{"formula": "Sc2Zr2O7", "sg": "C2/m", "xc": "DFT-r2SCAN", "bulk modulus −V(∂P/∂V) [GPa]": 103}
{"formula": "InGaHfF6", "sg": "C2", "xc": "DFT-r2SCAN", "bulk modulus −V(∂P/∂V) [GPa]": 8.3}
{"formula": "ZnSc4N3", "sg": "P63/mmc", "xc": "DFT-r2SCAN", "bulk modulus −V(∂P/∂V) [GPa]": 135}
{"formula": "TeSeO4", "sg": "Cc", "xc": "DFT-r2SCAN", "bulk modulus −V(∂P/∂V) [GPa]": 29.1}
{"formula": "CaMgO2 (calcium magnesium oxide)", "sg": "Pmmn", "xc": "DFT-r2SCAN", "bulk modulus −V(∂P/∂V) [GPa]": 135}
{"formula": "Ca2Bi2Se5", "sg": "P-3m1", "xc": "r²SCAN+rVV10", "bulk modulus −V(∂P/∂V) [GPa]": 36.5}
{"formula": "Bi2IrO6", "sg": "Pc", "xc": "DFT-r2SCAN", "bulk modulus −V(∂P/∂V) [GPa]": 75.1}
{"formula": "V4Mo", "sg": "R-3m", "xc": "DFT-r2SCAN", "bulk modulus −V(∂P/∂V) [GPa]": 187}
{"formula": "Ce3Ni2Sn7", "sg": "Cmmm", "xc": "DFT-r2SCAN", "bulk modulus −V(∂P/∂V) [GPa]": 72.5}
{"formula": "Ba2TiAs3", "sg": "Cmcm", "xc": "r²SCAN+rVV10", "bulk modulus −V(∂P/∂V) [GPa]": 49.7}
{"formula": "InSbTe3", "sg": "Pnma", "xc": "r²SCAN+rVV10", "bulk modulus −V(∂P/∂V) [GPa]": 16.2}
{"formula": "Pb2O(OH)I", "sg": "C2/m", "xc": "r²SCAN+rVV10", "bulk modulus −V(∂P/∂V) [GPa]": 12.3}
{"formula": "Chevrel phase CeMo6S8", "xc": "DFT-r2SCAN", "bulk modulus −V(∂P/∂V) [GPa]": 79.6}
{"formula": "Sc5Ge3C", "sg": "P63/mcm", "xc": "DFT-r2SCAN", "bulk modulus −V(∂P/∂V) [GPa]": 94.4}
{"formula": "SrCu2F8", "sg": "C2/m", "xc": "r²SCAN+rVV10", "bulk modulus −V(∂P/∂V) [GPa]": 8.9}
{"formula": "Pr3WO6(BO3)", "sg": "P63", "xc": "DFT-r2SCAN", "bulk modulus −V(∂P/∂V) [GPa]": 129}
{"formula": "Mg3TiPt4", "sg": "P4/mmm", "xc": "DFT-r2SCAN", "bulk modulus −V(∂P/∂V) [GPa]": 145}
{"formula": "NdNbO4", "sg": "C2/c", "xc": "DFT-r2SCAN", "bulk modulus −V(∂P/∂V) [GPa]": 116}
{"formula": "Ba4Sr3Mg2", "sg": "C2/m", "xc": "DFT-r2SCAN", "bulk modulus −V(∂P/∂V) [GPa]": 10.7}
{"formula": "Sr6Y2Ga4O15", "sg": "C2", "xc": "DFT-r2SCAN", "bulk modulus −V(∂P/∂V) [GPa]": 92.8}
{"formula": "WZn6", "sg": "Fm-3m", "xc": "DFT-r2SCAN", "bulk modulus −V(∂P/∂V) [GPa]": 115}
{"formula": "Sr4Ga2O7", "sg": "P21/c", "xc": "DFT-r2SCAN", "bulk modulus −V(∂P/∂V) [GPa]": 72.8}
{"formula": "MnTi2Te6", "sg": "P-3m1", "xc": "r²SCAN+rVV10", "bulk modulus −V(∂P/∂V) [GPa]": 26.1}
{"formula": "Ga2SiS", "sg": "I-42d", "xc": "DFT-r2SCAN", "bulk modulus −V(∂P/∂V) [GPa]": 68.9}